[r2SCAN+D3(BJ)] S3 Sb2 [P21/c], under biaxial strain of -0.8% in the (010) plane: longest distance from Sb to its first shell of neighbours = 2.522 Å, strain normal to the (010) plane = 0.440 %
[r²SCAN] Ba4 Cu1 Pt2 Sb4 Zn1 [Imm2], uniaxial strain ε = -1% along [001]: longest distance from Sb to its first shell of neighbours = 2.710 Å, mean transverse strain = 0.300 %
[HSE] InGaPSb [Pmm2], +1.5% uniaxial strain along [100]: longest distance from Sb to its first shell of neighbours = 2.772 Å, mean transverse strain = -0.369 %
[r²SCAN] Al1 Ga2 Mo3 Sb3 [Fmm2], under biaxial strain of -1.6% in the (100) plane: longest distance from Sb to its first shell of neighbours = 2.885 Å, strain normal to the (100) plane = 0.621 %